Relaxed structures from a DFT study of Pt on Ga's site in Ga3AlP4 (P-43m)

They can include metastable forms and reference structures, such as a clean host or a free molecule. Learned potentials proposed many of the starting structures, and made any amorphous part.

A periodic cell (Al6Ga17P24Pt, charge +1), relaxed in r2SCAN:
48
Lattice="-5.4595 -5.4595 5.4595 -5.4595 5.4595 5.4595 -5.4595 0 -10.9189" pbc="T T T"
P -6.812 -1.316 -9.543
P -9.534 -1.356 -6.839
P -9.575 4.108 -6.79
P -6.927 1.498 -6.745
Ga -8.086 -2.701 -5.566
Al -5.45 0.063 -5.467
Al -10.887 -0.04 -5.432
Ga -8.284 2.759 -5.358
P -9.439 -3.973 -4.179
P -6.805 -1.35 -4.13
P -9.594 1.356 -4.052
P -12.222 -1.461 -4.017
Ga -8.206 -0.043 -2.762
Pt -10.911 -2.932 -2.738
Ga -13.634 -0.04 -2.698
Ga -2.728 -0.011 -2.729
Ga -5.467 2.721 -2.714
Ga -10.916 2.762 -2.73
P -9.624 -1.461 -1.434
P -4.088 -1.371 -1.361
P -6.861 1.343 -1.379
P -12.239 1.354 -1.41
P -9.56 4.144 -1.375
Ga -8.181 -2.765 -0.001
Al -10.949 -0.038 -0.021
Al -5.469 0 -0.013
Ga -8.2 2.739 -0.017
P -6.833 -1.362 1.349
P -9.548 1.336 1.333
P -9.546 -4.082 1.38
P -12.299 -1.358 1.386
P -4.121 1.374 1.361
P -6.827 4.086 1.366
Ga -5.445 -2.734 2.714
Ga -13.63 0.047 2.741
Ga -8.186 -0.005 2.731
Ga -2.737 0.05 2.721
Ga -10.898 2.734 2.704
Ga -5.473 2.729 2.752
P -6.826 -4.079 4.08
P -9.545 -1.361 4.111
P -6.822 1.335 4.131
P -12.252 1.379 4.097
Al -5.466 -5.398 5.465
Ga -8.194 -2.764 5.459
Al -10.909 0 5.475
Ga -8.174 2.74 5.477
P -9.517 1.346 6.837

A periodic cell (Al6Ga17P24Pt, charge +1, atomic moments summing to 1.2 μB), relaxed in r2SCAN:
48
Lattice="-5.4595 -5.4595 5.4595 -5.4595 5.4595 5.4595 -5.4595 0 -10.9189" pbc="T T T"
P -6.822 -1.345 -9.545
P -9.526 -1.355 -6.831
P -6.849 1.453 -6.81
Ga -8.13 -2.704 -5.507
Al -10.904 -0.03 -5.457
Al -5.427 0.042 -5.472
Ga -8.244 2.755 -5.413
P -9.529 -4.009 -4.106
P -6.798 -1.352 -4.12
P -9.573 1.339 -4.076
Ga -8.18 -0.028 -2.751
Pt -10.917 -2.726 -2.727
Ga -13.655 -0.027 -2.71
Ga -2.728 -0.015 -2.73
Ga -10.917 2.739 -2.729
Ga -5.475 2.724 -2.732
P -4.087 -1.369 -1.359
P -12.262 1.341 -1.382
P -6.84 1.348 -1.372
P -9.552 4.115 -1.374
P -9.533 -1.446 -1.345
Ga -8.136 -2.765 0.046
Al -10.931 -0.027 0.001
Al -5.465 -0.007 -0.004
Ga -8.188 2.73 -0.011
P -9.542 1.349 1.346
P -9.544 -4.088 1.38
P -12.307 -1.356 1.375
P -6.807 -1.362 1.379
P -4.116 1.373 1.357
P -6.827 4.088 1.363
Ga -5.438 -2.733 2.729
Ga -8.188 -0.008 2.73
Ga -2.728 0.041 2.707
Ga -10.895 2.73 2.717
Ga -5.476 2.727 2.741
Ga -13.641 0.041 2.751
P -6.828 -4.086 4.077
P -9.569 -1.363 4.081
P -6.829 1.346 4.114
P -12.254 1.375 4.101
P -4.12 4.106 4.12
Ga -8.235 -2.763 5.41
Al -5.488 -5.418 5.469
Al -10.911 -0.008 5.466
Ga -8.184 2.73 5.469
P -6.848 -1.448 6.813
P -9.535 1.351 6.83

A periodic cell (Al6Ga17P24Pt, charge +3), relaxed in r2SCAN:
48
Lattice="-5.4595 -5.4595 5.4595 -5.4595 5.4595 5.4595 -5.4595 0 -10.9189" pbc="T T T"
P -6.837 1.4 -6.858
Ga -8.171 -2.664 -5.491
Al -10.884 0.021 -5.485
Al -5.401 0.005 -5.46
Ga -8.226 2.792 -5.43
P -12.279 -1.405 -4.061
P -6.819 -1.353 -4.111
P -9.562 1.366 -4.099
P -4.1 1.371 -4.08
P -9.581 -4.043 -4.05
Ga -8.155 0.032 -2.792
Pt -10.939 -2.72 -2.722
Ga -13.697 0.031 -2.673
Ga -2.739 -0.023 -2.732
Ga -10.927 2.741 -2.73
Ga -5.465 2.72 -2.715
P -9.58 -1.406 -1.404
P -4.1 -1.37 -1.366
P -12.298 1.371 -1.361
P -6.843 1.355 -1.364
P -9.557 4.082 -1.363
Ga -8.159 -2.797 0.027
Al -10.974 0.019 0.018
Al -5.475 -0.017 -0.014
Al -0.083 0.007 -0.001
Ga -8.188 2.715 0.007
P -12.296 -1.356 1.379
P -6.843 -1.364 1.351
P -9.545 1.342 1.353
P -4.136 1.369 1.369
P -6.838 4.087 1.365
Ga -5.47 -2.745 2.707
Ga -8.195 -0.019 2.726
Ga -2.76 -0.016 2.659
Ga -10.902 2.725 2.713
Ga -5.493 2.732 2.743
Ga -13.641 -0.009 2.798
P -6.841 -4.083 4.079
P -9.555 -1.36 4.098
P -4.108 -1.363 4.082
P -6.846 1.345 4.1
P -12.262 1.37 4.09
P -4.121 4.112 4.116
Ga -8.242 -2.793 5.428
Ga -8.207 2.715 5.443
Al -10.925 -0.02 5.471
P -9.552 1.353 6.813
P -6.841 4.079 6.823

A periodic cell (Al6Ga17P24Pt, charge -1), relaxed in r2SCAN:
48
Lattice="-5.4595 -5.4595 5.4595 -5.4595 5.4595 5.4595 -5.4595 0 -10.9189" pbc="T T T"
P -6.796 -1.315 -9.537
Ga -8.156 0.089 -8.166
P -9.483 -1.361 -6.83
P -6.862 1.518 -6.786
Ga -8.081 -2.769 -5.538
Al -5.465 0.084 -5.497
Al -10.892 -5.376 -5.442
Al -10.93 -0.104 -5.435
Ga -8.275 2.696 -5.399
P -9.498 -3.943 -4.151
P -6.779 -1.362 -4.141
P -9.592 1.288 -4.053
Ga -5.5 2.72 -2.765
Pt -10.906 -2.735 -2.734
Ga -8.208 -0.115 -2.712
Ga -2.722 -0.018 -2.735
Ga -10.91 2.72 -2.738
P -4.076 -1.38 -1.357
P -12.226 1.285 -1.426
P -6.847 1.336 -1.389
P -9.558 4.147 -1.401
P -9.493 -1.534 -1.31
Al -10.889 -0.101 -0.037
Al -5.46 -0.003 -0.005
Ga -8.203 2.742 -0.045
Ga -8.101 -2.742 0.072
P -9.544 1.341 1.322
P -4.106 1.371 1.341
P -6.825 4.081 1.346
P -9.533 -4.095 1.376
P -12.332 -1.362 1.36
P -6.766 -1.361 1.407
Ga -5.399 -2.731 2.748
Ga -8.178 0.007 2.723
Ga -13.655 0.096 2.69
Ga -10.891 2.727 2.704
Ga -5.463 2.722 2.734
P -9.596 -1.363 4.034
P -6.822 -4.092 4.065
P -6.808 1.342 4.121
P -12.244 1.373 4.101
P -4.122 4.096 4.122
Ga -8.254 -2.74 5.367
Al -10.898 -0.004 5.452
Ga -8.154 2.739 5.487
P -6.865 -1.541 6.76
P -9.515 1.34 6.834
Ga -8.154 -0.116 8.15

A periodic cell (Al6Ga17P24Pt, charge -1, atomic moments summing to 1.2 μB), relaxed in r2SCAN:
48
Lattice="-5.4595 -5.4595 5.4595 -5.4595 5.4595 5.4595 -5.4595 0 -10.9189" pbc="T T T"
P -6.815 -1.328 -9.54
Ga -8.19 0.034 -8.155
P -9.551 -1.368 -6.82
P -6.892 1.418 -6.767
Ga -8.137 -2.74 -5.503
Al -5.482 0.042 -5.471
Al -10.894 -5.419 -5.449
Al -10.923 -0.034 -5.425
Ga -8.237 2.719 -5.418
P -9.475 -4.051 -4.156
P -6.815 -1.358 -4.104
P -9.578 1.355 -4.065
P -12.237 -1.423 -4.045
Pt -10.912 -2.894 -2.736
Ga -13.621 -0.036 -2.743
Ga -8.214 -0.037 -2.716
Ga -2.728 0.002 -2.729
Ga -10.916 2.738 -2.73
Ga -5.459 2.727 -2.735
P -6.817 -4.088 -1.361
P -9.601 -1.423 -1.41
P -4.097 -1.363 -1.363
P -12.255 1.356 -1.396
P -6.836 1.365 -1.372
P -9.559 4.132 -1.378
Ga -8.203 -2.711 -0.02
Al -10.911 -0.032 -0.032
Al -5.464 0.012 0.001
Ga -8.198 2.749 -0.016
P -9.554 1.361 1.348
P -9.544 -4.088 1.364
P -12.281 -1.371 1.362
P -6.824 -1.36 1.365
P -4.097 1.371 1.362
P -6.819 4.096 1.365
Ga -5.455 -2.731 2.735
Ga -13.638 0.03 2.696
Ga -8.188 0.01 2.73
Ga -10.92 2.728 2.72
Ga -5.455 2.726 2.74
P -6.83 -4.087 4.096
P -9.552 -1.36 4.097
P -6.82 1.359 4.115
P -4.103 4.1 4.103
Ga -8.171 -2.71 5.48
Al -10.913 0.012 5.461
Ga -8.176 2.749 5.476
P -9.54 1.366 6.832

A periodic cell (Al6Ga17P24Pt, charge -3), relaxed in r2SCAN:
48
Lattice="-5.4595 -5.4595 5.4595 -5.4595 5.4595 5.4595 -5.4595 0 -10.9189" pbc="T T T"
Ga -8.161 -0.005 -8.116
P -6.783 1.367 -6.858
P -9.555 -1.401 -6.798
P -9.529 4.073 -6.84
Al -5.507 0.001 -5.486
Ga -8.155 2.635 -5.507
Ga -8.199 -2.818 -5.431
Al -10.944 -0.041 -5.426
P -9.568 -4.09 -4.082
P -12.246 -1.4 -4.082
P -6.826 -1.389 -4.092
P -9.552 1.341 -4.088
P -12.27 4.099 -4.095
Pt -10.907 -2.75 -2.742
Ga -5.469 -2.735 -2.728
Ga -8.215 -0.047 -2.687
Ga -2.721 0.005 -2.738
Ga -10.91 2.7 -2.738
P -9.571 -1.403 -1.394
P -4.094 -1.359 -1.362
P -12.263 1.341 -1.389
P -6.796 1.379 -1.38
P -9.547 4.1 -1.383
Al -10.872 -0.043 -0.05
Ga -8.208 -2.677 -0.038
Al -16.309 0.004 0.013
Al -5.45 0.019 0.012
Ga -8.186 2.736 -0.023
P -9.541 -4.106 1.342
P -12.265 -1.401 1.321
P -6.808 4.099 1.348
P -6.808 -1.359 1.381
P -9.557 1.375 1.357
P -4.062 1.355 1.363
Ga -13.655 0.001 2.64
Ga -10.901 -2.723 2.694
Ga -5.458 -2.73 2.749
Ga -8.178 0.028 2.723
Ga -5.426 2.73 2.711
P -6.82 -4.108 4.104
P -9.55 -1.356 4.068
P -12.295 1.358 4.083
P -6.797 1.379 4.084
Al -10.912 0.018 5.434
Ga -8.149 -2.677 5.483
Ga -8.171 2.736 5.463
P -9.561 1.379 6.82
Ga -8.144 -0.044 8.128

A periodic cell (Al6Ga17P24Pt, charge -2, atomic moments summing to 0.6 μB), relaxed in r2SCAN:
48
Lattice="-5.4595 -5.4595 5.4595 -5.4595 5.4595 5.4595 -5.4595 0 -10.9189" pbc="T T T"
P -6.802 -1.335 -9.544
Ga -8.161 0.046 -8.142
P -9.52 -1.379 -6.817
P -6.83 1.439 -6.817
Ga -8.141 -2.79 -5.486
Al -5.489 0.044 -5.492
Ga -8.219 2.67 -5.45
Al -10.868 -5.419 -5.446
Al -10.939 -0.073 -5.43
P -9.527 -4.026 -4.122
P -6.8 -1.377 -4.115
P -9.575 1.316 -4.07
Ga -5.471 2.725 -2.769
Pt -10.904 -2.745 -2.738
Ga -8.207 -0.077 -2.701
Ga -2.721 -0.007 -2.737
Ga -10.911 2.712 -2.737
P -4.084 -1.371 -1.36
P -12.242 1.316 -1.403
P -6.817 1.357 -1.384
P -9.555 4.123 -1.39
P -9.524 -1.46 -1.349
Ga -8.151 -2.706 0.02
Al -10.876 -0.071 -0.043
Al -5.452 0.007 0.004
Ga -8.193 2.738 -0.036
P -12.296 -1.38 1.34
P -9.549 1.362 1.341
P -4.083 1.367 1.35
P -6.817 4.089 1.347
P -9.535 -4.102 1.356
P -6.782 -1.361 1.396
Ga -13.657 0.044 2.666
Ga -8.179 0.015 2.721
Ga -10.911 2.722 2.72
Ga -5.45 2.722 2.723
Ga -5.428 -2.734 2.752
P -9.575 -1.362 4.049
P -6.821 -4.103 4.087
P -12.274 1.364 4.093
P -6.808 1.358 4.104
P -4.097 4.082 4.094
Ga -8.202 -2.705 5.421
Al -10.907 0.006 5.441
Ga -8.162 2.739 5.478
P -6.831 -1.464 6.797
P -9.54 1.358 6.825
Ga -8.148 -0.074 8.141

A periodic cell (Al6Ga17P24Pt, atomic moments summing to 0.6 μB), relaxed in r2SCAN:
48
Lattice="-5.4595 -5.4595 5.4595 -5.4595 5.4595 5.4595 -5.4595 0 -10.9189" pbc="T T T"
P -6.809 -1.299 -9.54
Ga -8.191 0.079 -8.184
P -9.524 -1.349 -6.84
P -6.916 1.503 -6.749
Ga -8.091 -2.716 -5.559
Al -10.914 -5.38 -5.458
Al -5.464 0.081 -5.475
Al -10.916 -0.058 -5.432
Ga -8.289 2.745 -5.37
P -9.458 -3.967 -4.181
P -12.269 -1.488 -4.079
P -6.8 -1.348 -4.135
P -9.6 1.336 -4.051
Pt -10.912 -2.89 -2.735
Ga -13.625 -0.062 -2.734
Ga -8.214 -0.066 -2.738
Ga -2.729 -0.004 -2.733
Ga -5.485 2.73 -2.729
Ga -10.918 2.757 -2.733
P -6.794 -4.071 -1.361
P -9.575 -1.486 -1.382
P -4.09 -1.364 -1.363
P -12.238 1.336 -1.417
P -6.861 1.347 -1.381
P -9.566 4.159 -1.387
Ga -8.161 -2.744 0.025
Al -10.925 -0.056 -0.03
Al -5.469 0.009 -0.009
Ga -8.207 2.754 -0.03
P -9.551 1.349 1.325
P -9.549 -4.078 1.382
P -12.314 -1.352 1.377
P -6.812 -1.355 1.368
P -4.121 1.387 1.352
P -6.83 4.092 1.359
Ga -5.431 -2.726 2.719
Ga -8.189 0.009 2.725
Ga -13.641 0.077 2.718
Ga -10.9 2.737 2.702
Ga -5.479 2.731 2.748
P -6.829 -4.073 4.07
P -9.57 -1.351 4.083
P -6.828 1.346 4.129
P -4.121 4.109 4.121
Ga -8.218 -2.74 5.424
Al -10.913 0.009 5.465
Ga -8.171 2.757 5.481
P -9.518 1.351 6.829

A periodic cell (Al6Ga17P24Pt, atomic moments summing to 1.8 μB), relaxed in r2SCAN:
48
Lattice="-5.4595 -5.4595 5.4595 -5.4595 5.4595 5.4595 -5.4595 0 -10.9189" pbc="T T T"
P -9.556 -1.367 -6.818
P -6.825 1.368 -6.829
Ga -8.186 -2.731 -5.459
Al -10.91 0.002 -5.455
Al -5.448 0.006 -5.463
Ga -8.189 2.727 -5.46
P -9.554 -4.086 -4.084
P -12.277 -1.371 -4.089
P -6.822 -1.362 -4.1
P -9.55 1.362 -4.09
Pt -10.919 -2.73 -2.726
Ga -13.649 -0.002 -2.727
Ga -8.183 -0.002 -2.734
Ga -2.728 -0.004 -2.73
Ga -10.917 2.728 -2.729
P -15.013 -1.361 -1.358
P -9.556 -1.372 -1.37
P -4.095 -1.364 -1.364
P -12.283 1.364 -1.368
P -6.821 1.367 -1.365
P -9.55 4.094 -1.365
Ga -8.184 -2.733 -0.003
Al -10.923 0.002 -0.004
Al -5.457 0.004 0.001
Al -0.008 0.007 0.006
Ga -8.185 2.729 0
P -9.548 -4.091 1.366
P -12.279 -1.367 1.36
P -6.821 -1.362 1.365
P -9.548 1.363 1.364
P -4.094 1.366 1.367
P -6.819 4.094 1.365
Ga -10.915 -2.73 2.728
Ga -5.458 -2.731 2.731
Ga -13.646 -0.001 2.73
Ga -8.187 -0.003 2.729
Ga -2.728 -0.003 2.729
Ga -10.917 2.729 2.726
Ga -5.457 2.729 2.733
P -6.826 -4.091 4.093
P -9.553 -1.361 4.095
P -12.278 1.365 4.093
P -6.824 1.362 4.095
Ga -8.188 -2.732 5.46
Al -10.918 0.003 5.46
Ga -8.189 2.729 5.457
P -9.552 1.367 6.823
P -6.824 4.092 6.825

A periodic cell (Al6Ga17P24Pt, charge +2, atomic moments summing to 0.6 μB), relaxed in r2SCAN:
48
Lattice="-5.4595 -5.4595 5.4595 -5.4595 5.4595 5.4595 -5.4595 0 -10.9189" pbc="T T T"
P -6.823 -1.35 -9.549
P -6.879 1.448 -6.804
P -9.573 4.111 -6.801
Ga -8.124 -2.679 -5.523
Al -10.882 -0.008 -5.458
Al -5.417 0.033 -5.467
Ga -8.249 2.78 -5.398
P -9.495 -4.019 -4.112
P -6.805 -1.348 -4.118
P -9.569 1.361 -4.077
P -12.256 -1.422 -4.038
Ga -8.171 0 -2.774
Pt -10.915 -2.801 -2.732
Ga -13.665 0.002 -2.688
Ga -2.727 -0.016 -2.73
Ga -10.917 2.75 -2.73
Ga -5.457 2.718 -2.716
P -9.588 -1.422 -1.412
P -4.087 -1.37 -1.364
P -12.265 1.364 -1.381
P -6.842 1.35 -1.37
P -9.551 4.11 -1.369
Ga -8.161 -2.783 0.011
Al -10.955 -0.006 0.002
Al -5.466 -0.011 -0.013
Ga -8.186 2.726 -0.004
P -9.54 1.342 1.346
P -9.545 -4.087 1.377
P -12.289 -1.36 1.381
P -6.833 -1.364 1.351
P -4.123 1.369 1.364
P -6.826 4.085 1.367
Ga -5.455 -2.737 2.715
Ga -8.188 -0.015 2.73
Ga -2.742 0.016 2.689
Ga -10.893 2.732 2.71
Ga -5.478 2.728 2.747
Ga -13.623 0.012 2.774
P -6.827 -4.084 4.083
P -9.545 -1.364 4.107
P -4.085 -1.357 4.083
P -6.831 1.34 4.114
P -12.247 1.373 4.094
Ga -8.211 -2.781 5.446
Al -5.498 -5.429 5.464
Al -10.911 -0.011 5.475
Ga -8.188 2.726 5.461
P -9.535 1.354 6.828

A periodic cell (Al12Ga35P48Pt, charge +1), relaxed in r2SCAN:
96
Lattice="5.4595 10.9189 5.4595 5.4595 5.4595 -10.9189 -5.4595 10.9189 -5.4595" pbc="T T T"
P 1.287 17.847 -14.959
Ga 0 13.666 -13.652
Ga 2.697 16.446 -13.628
Ga 2.706 21.789 -13.635
P 1.366 15.03 -12.285
P 4.076 23.184 -12.276
Al 5.417 5.514 -10.916
Ga 2.73 13.66 -10.921
Al 0.04 16.415 -10.908
Ga 2.806 19.08 -10.823
P 4.021 9.466 -9.655
P 1.367 12.28 -9.557
P -1.364 15.041 -9.566
P 6.806 12.246 -9.543
P 4.099 15.005 -9.542
P 1.393 17.735 -9.507
P 4.125 20.49 -9.519
Ga 2.771 5.535 -8.215
Pt 5.432 8.36 -8.206
Ga 2.73 10.904 -8.195
Ga 5.461 13.633 -8.184
Ga -0.001 13.668 -8.185
Ga 2.749 16.36 -8.154
Ga 0.012 19.099 -8.164
Ga 5.458 19.103 -8.192
Ga 2.735 21.842 -8.179
P 4.193 6.916 -6.851
P 6.782 20.506 -6.873
P 1.354 9.563 -6.83
P 4.112 12.246 -6.827
P -1.39 12.295 -6.818
P 1.375 14.998 -6.804
P 6.823 15.011 -6.829
P 4.105 17.745 -6.811
P 1.371 20.477 -6.816
P 4.093 23.225 -6.825
P 6.875 9.403 -6.744
Ga 8.101 19.109 -5.562
Ga 2.733 2.752 -5.469
Al 0.002 5.477 -5.477
Ga -2.741 8.213 -5.463
Ga 2.747 8.242 -5.459
Al -0.008 10.939 -5.456
Al 5.47 10.877 -5.454
Ga 2.745 13.623 -5.454
Ga -2.747 13.703 -5.463
Ga 8.188 13.653 -5.461
Al 5.461 16.369 -5.457
Ga 2.732 19.108 -5.453
Al 5.447 21.849 -5.465
Al 0.007 16.375 -5.445
P 1.372 6.844 -4.118
P -1.395 9.598 -4.099
P 4.107 9.556 -4.062
P 1.371 12.276 -4.088
P 6.833 12.275 -4.105
P -1.358 15.008 -4.081
P 4.096 15.012 -4.094
P 9.552 15.035 -4.098
P 1.362 17.753 -4.084
P 6.813 17.764 -4.111
P 4.089 20.486 -4.095
Ga 2.733 5.481 -2.738
Ga -0.009 8.228 -2.741
Ga 2.737 10.929 -2.709
Ga 0.009 13.641 -2.718
Ga 5.477 13.663 -2.738
Ga 2.729 16.382 -2.729
Ga -0.018 19.11 -2.722
Ga 5.449 19.114 -2.736
Ga 2.716 21.849 -2.738
P 1.35 4.109 -1.391
P -1.364 6.834 -1.378
P 4.098 6.814 -1.351
P 1.373 9.545 -1.356
P 4.112 12.3 -1.36
P 1.366 15.021 -1.367
P 6.856 15.059 -1.383
P 4.086 17.762 -1.366
P 1.343 20.51 -1.353
P -1.344 12.28 -1.344
Al -0.018 5.449 -0.019
Ga 2.724 8.163 0.014
Al 0.01 10.902 0.011
Al 5.461 10.918 0
Ga 2.729 13.655 -0.004
Al 0.005 16.379 0.004
P 6.823 12.3 1.349
P 4.094 15.032 1.348
P 4.088 9.548 1.359
P 1.363 12.287 1.357
P 1.36 17.766 1.354
Ga 2.718 10.909 2.711
Ga 5.45 13.655 2.705
Ga 2.725 16.396 2.71
P 4.07 12.299 4.059

A periodic cell (Al12Ga35P48Pt, charge -1, atomic moments summing to 1.2 μB), relaxed in r2SCAN:
96
Lattice="5.4595 10.9189 5.4595 5.4595 5.4595 -10.9189 -5.4595 10.9189 -5.4595" pbc="T T T"
Ga 2.727 10.925 -13.64
Ga 0 13.666 -13.649
P 4.093 12.272 -12.259
P 1.36 15.044 -12.297
P 4.086 17.748 -12.289
P 4.085 23.199 -12.286
Ga 2.761 8.208 -10.89
Al 0.008 10.919 -10.923
Al 5.454 10.877 -10.891
Ga 2.718 13.655 -10.932
Al -0.03 16.406 -10.936
Al 5.446 16.382 -10.924
Ga 2.7 19.128 -10.945
Al 5.453 21.84 -10.918
P 1.382 12.275 -9.568
P 6.821 12.275 -9.555
P -1.363 15.011 -9.554
P 4.088 15.013 -9.559
P 1.357 17.747 -9.563
P 6.815 17.743 -9.559
P 4.087 20.475 -9.56
P 6.818 23.205 -9.554
P 4.162 9.491 -9.497
Ga 2.748 5.5 -8.15
Pt 5.473 8.029 -8.191
Ga 0.007 8.189 -8.186
Ga -2.721 10.918 -8.192
Ga 2.764 10.88 -8.211
Ga 8.153 10.878 -8.169
Ga 0.021 13.637 -8.217
Ga 5.456 13.64 -8.191
Ga 2.726 16.385 -8.196
Ga 8.19 16.384 -8.186
Ga 5.459 19.114 -8.189
Ga 2.729 21.845 -8.195
P 6.756 9.502 -6.869
P -1.317 12.271 -6.86
P 4.045 6.885 -6.757
P 1.371 9.553 -6.822
P 4.094 12.276 -6.825
P 1.365 15.012 -6.837
P 6.823 15.015 -6.826
P 4.098 17.742 -6.825
P 1.364 20.475 -6.829
P 6.829 20.471 -6.821
P 4.1 23.205 -6.826
Ga 2.73 2.73 -5.458
Ga -2.728 8.189 -5.458
Al -5.43 10.942 -5.454
Al 0.007 10.906 -5.467
Al 5.461 10.885 -5.481
Ga -2.68 13.63 -5.51
Ga 2.729 13.643 -5.468
Al -0.001 16.368 -5.462
Al 5.467 16.381 -5.455
Ga 2.733 19.109 -5.463
Ga 2.684 8.173 -5.411
Ga 8.198 13.661 -5.449
P -4.04 12.33 -4.177
P 1.323 6.813 -4.058
P -1.36 9.551 -4.094
P 4.081 9.556 -4.088
P 1.362 12.283 -4.099
P 6.815 12.282 -4.108
P -1.368 15.016 -4.101
P 4.094 15.012 -4.099
P 9.559 15.045 -4.087
P 1.362 17.741 -4.108
P 6.829 17.747 -4.095
P 4.099 20.473 -4.102
Ga -2.747 10.956 -2.773
Ga 0.002 2.727 -2.724
Ga 2.724 5.455 -2.73
Ga -0.024 8.178 -2.708
Ga 5.453 8.187 -2.735
Ga 2.725 10.917 -2.726
Ga -0.006 13.649 -2.734
Ga 5.461 13.646 -2.728
Ga 2.73 16.379 -2.733
Ga 0.001 19.1 -2.731
P 1.374 4.091 -1.367
P 4.095 6.821 -1.363
P 1.354 9.554 -1.361
P 4.091 12.283 -1.361
P 1.362 15.018 -1.367
P 6.82 15.016 -1.363
P 4.096 17.739 -1.363
P 1.367 20.469 -1.374
Ga 2.722 8.182 0.002
Al 5.458 10.913 0
Ga 2.725 13.649 0.002
Al 5.452 16.37 0.01
P 4.091 9.552 1.365
P 6.821 12.28 1.36
P 4.085 15.011 1.37
P 4.098 12.283 4.098

A periodic cell (Al12Ga35P48Pt, charge -3), relaxed in r2SCAN:
96
Lattice="5.4595 10.9189 5.4595 5.4595 5.4595 -10.9189 -5.4595 10.9189 -5.4595" pbc="T T T"
P 1.342 17.757 -14.995
Ga 2.727 10.909 -13.633
Ga 0.003 13.66 -13.647
Ga 2.704 21.791 -13.584
P 4.098 12.276 -12.278
P 1.364 15.032 -12.296
P 4.073 17.729 -12.288
Al -0.056 16.393 -10.955
Ga 2.692 19.159 -10.966
Ga 2.77 8.236 -10.872
Al 5.409 10.858 -10.882
Ga 2.71 13.642 -10.941
Al 5.455 21.831 -10.914
P 6.819 12.247 -9.552
P 1.353 12.287 -9.568
P 4.089 14.999 -9.559
P 1.356 17.738 -9.587
P 6.808 17.721 -9.553
P 4.098 20.465 -9.551
P 4.13 9.507 -9.518
P -1.371 14.999 -9.54
Ga 2.758 10.867 -8.26
Ga 0.031 8.164 -8.19
Pt 5.46 8.163 -8.188
Ga -2.707 10.907 -8.184
Ga -0.003 13.626 -8.208
Ga 5.458 13.617 -8.191
Ga 2.715 16.38 -8.21
Ga 8.202 16.379 -8.171
Ga -0.007 19.086 -8.211
Ga 5.458 19.12 -8.191
Ga 2.73 21.834 -8.198
Ga 2.758 5.473 -8.114
P 6.794 9.511 -6.864
P 4.119 6.833 -6.846
P 1.396 9.529 -6.831
P 4.098 12.244 -6.834
P -1.322 12.259 -6.836
P 1.367 14.997 -6.836
P 6.825 14.999 -6.825
P 4.106 17.721 -6.832
P 9.559 17.728 -6.793
P 1.361 20.457 -6.83
P 6.817 20.456 -6.829
P 4.098 23.192 -6.825
Ga 2.754 8.095 -5.488
Al 0.022 10.875 -5.484
Al 5.51 10.861 -5.5
Ga 2.741 13.616 -5.479
Al -0.011 16.338 -5.455
Ga 2.738 19.088 -5.468
Al 5.468 21.825 -5.465
Ga 2.728 24.558 -5.453
Al -5.401 10.934 -5.422
Ga -2.748 13.557 -5.432
Ga 8.211 13.651 -5.438
Al 5.479 16.37 -5.445
P 1.346 6.797 -4.066
P -1.339 9.53 -4.107
P 4.093 9.531 -4.12
P 1.365 12.264 -4.103
P 6.814 12.281 -4.099
P -1.384 14.996 -4.096
P 4.096 14.992 -4.097
P 9.558 15.031 -4.084
P 1.358 17.724 -4.11
P 6.849 17.721 -4.095
P 4.103 20.45 -4.099
Ga -2.756 10.937 -2.804
Ga 0 2.708 -2.701
Ga 2.709 5.425 -2.715
Ga -0.015 8.158 -2.733
Ga 2.734 10.88 -2.747
Ga -0.022 13.624 -2.737
Ga 5.462 13.626 -2.716
Ga 2.731 16.364 -2.735
Ga 0.017 19.097 -2.722
P 4.097 6.803 -1.36
P 1.357 9.532 -1.367
P 4.084 12.257 -1.366
P 1.358 14.999 -1.371
P 4.099 17.722 -1.365
P -1.347 17.752 -1.361
P 1.378 20.461 -1.381
P 1.367 4.067 -1.337
P 6.794 14.988 -1.349
Ga 2.716 8.157 0.011
Al -0.02 10.909 -0.019
Al 5.459 10.899 0.002
Ga 2.719 13.627 0.003
Al 5.456 16.356 0.022
Ga 2.738 19.098 0
P 4.093 9.537 1.366
P 6.822 12.264 1.367
P 4.084 14.988 1.373
P 1.365 17.732 1.365
